[DFT (r2SCAN)] thin melt-quenched RuO2 film on hcp Ru(0001), 41×10¹⁸ atoms/m² layer, arithmetic mean of 2 samples, lateral supercell area 101 Å² (remark: a learned potential made the layer): mean Ru-O bond length between added atoms and substrate = 2.06 Å, ⟨d(Ru–Ru)⟩ for adsorbate–substrate bonds = 3.07 Å
[DFT (r2SCAN)] ruthenium (10-11) surface (hcp) with one oxygen adatom in each surface cell, termination with the outermost layer 0.34 Å above the one beneath it, 105 Å² surface supercell: mean Ru-O bond length between added atoms and substrate = 2.01 Å